First-principles data

## amorphous InGaZnO4 of low density (5.24 g/cm³), nearest metal to an H on metal at an O vacancy holding two H (charge 0)
LAK ΔSCF on r²SCAN geometries results
remark: not checked against measurements; a learned potential made the glass; some sites include a lasting rearrangement of the glass
Ga 2p binding energy minus its mean value in the defect-free film (averaged over 9 Ga sites): 0.16 eV
minimum Ga 2p core-level binding-energy shift over 9 Ga sites (relative to the Ga mean in the defect-free film): -0.08 eV
shift in Ga 2p core-electron binding energy (ΔCEBE) from the Ga average of the film without defects, maximum of 9 gallium sites: 0.35 eV
Ga 2p XPS BE shift variability between sites where the probed atom is Ga (1 SD, n = 9): 0.16 eV

## amorphous InGa$_3$Zn$_2$O$_8$ capped with amorphous Al$_2$O$_3$, Ga atom (bonded to 4 O at 1.92 to 2.09 Å and 1 Zn at 2.56 Å; 1.6 Å from the defect's centre; 5.4 Å into the amorphous InGa3Zn2O8 from the interface) at an O vacancy (charge 0; 6.5 Å into the amorphous InGa3Zn2O8 from the interface) in a stack
r²SCAN ΔSCF on HSE06 geometries results
remark: atoms' shifts narrowly missed their lab check; one small model of the interface
Ga 2p BE shift (reference: mean peak position inside the amorphous InGa$_3$Zn$_2$O$_8$, defect absent): -0.63 eV

## Ga-Zn-O in the amorphous phase (Ga:Zn at. ratio 5:1), Ga atom (with a share of the trapped electrons; neighbours O at 1.84, 1.89 and 1.93 Å; nearest metal Ga at 2.39 Å; 2.46 Å from the defect) at an O vacancy holding one H (charge -1; as H on metal; the missing O was bonded to 3 Ga; nearest metals Ga at 1.9 Å, Ga at 2.0 Å, Ga at 2.5 Å, Ga at 2.9 Å and Zn at 3.0 Å)
HSE06 ΔSCF on r²SCAN geometries results
remark: not checked against measurements; a learned potential made the glass; metals trap two of the electrons; includes a lasting rearrangement of the glass; without the cell's charged background, about 0.2 eV higher per unit of positive charge
Ga 2p core-level binding energy shift relative to the Ga average in the defect-free film: -0.98 eV

## a-In–Ga–Zn–O with cation ratio In:Ga:Zn = 2:3:1, Ga atom (with a share of the trapped electrons; neighbours O at 1.88, 1.88 and 1.91 Å; nearest metal In at 2.58 Å; 3.11 Å from the defect) at an O vacancy holding one H (charge -1; as H on metal; the missing O was bonded to 3 In; nearest metals In at 1.8 Å, In at 2.3 Å, In at 2.5 Å, Zn at 2.9 Å and Ga at 3.0 Å)
HSE06 ΔSCF on r²SCAN geometries results
remark: not checked against measurements; a learned potential made the glass; metals trap two of the electrons, and in HSE06 such forms are almost never as stable as charge +1; without the cell's charged background, about 0.2 eV higher per unit of positive charge
Ga 2p core-level binding energy shift relative to the Ga average in the defect-free film: -0.41 eV

## a-In–Ga–Zn–O with cation ratio In:Ga:Zn = 3:2:1, Ga atom (with a share of the trapped electrons; neighbours O at 1.87, 1.93, 1.98 and 2.24 Å; nearest metal In at 2.58 Å; 1.64 Å from the defect) at an O vacancy (charge 0; the missing O was bonded to 1 In, 2 Ga and 1 Zn; nearest metals In at 1.6 Å, Ga at 1.6 Å, Ga at 2.7 Å, Zn at 3.1 Å and Ga at 3.2 Å)
r²SCAN ΔSCF results
remark: not checked against measurements; a learned potential made the glass; the structure isn't a minimum in HSE06
Ga 2p core-level binding energy shift relative to the Ga average in the defect-free film: -0.66 eV

## Ga-Zn-O in the amorphous phase (Ga:Zn at. ratio 2:1), Ga atom (with a share of the trapped electrons; neighbours O at 1.90, 1.98, 2.03 and 2.18 Å; nearest metal Ga at 2.53 Å; 1.55 Å from the defect) at an O vacancy with one H 2.6 Å away (charge -1; as H on metal; the missing O was bonded to 3 Ga; the metals nearest to the vacant site are Ga at 1.4 Å, Ga at 1.6 Å, Ga at 2.2 Å, Ga at 3.4 Å and Zn at 3.4 Å)
HSE06 ΔSCF on r²SCAN geometries results
remark: not checked against measurements; a learned potential made the glass; metals trap two of the electrons; without the cell's charged background, about 0.2 eV higher per unit of positive charge
Ga 2p core-level binding energy shift relative to the Ga average in the defect-free film: -0.46 eV

## Ga-Zn-O in the amorphous phase (Ga:Zn at. ratio 1:5), Ga atom (neighbours O at 1.81, 1.82, 1.86 and 1.87 Å; nearest metal Zn at 2.91 Å), quenched, defect-free, sample ID 6
LAK ΔSCF on r²SCAN geometries results
remark: not checked against measurements; a learned potential made the glass
Ga 2p core-level binding energy shift relative to the Ga average in the defect-free film: -0.15 eV

## zinc-blende GaAs, Be-for-Ga substitution neighboring As on the Ga site, charge +1, atom: Ga with 4 As at 2.44 to 2.51 Å, 4.1 Å from the defect
HSE06 ΔSCF on r²SCAN geometries results
remark: such values missed their lab check, which had only other elements; one k-point can split like atoms by about 0.3 eV
E$_B$(Ga 2p) − E$_B$(Ga 2p, perfect crystal): 0.37 eV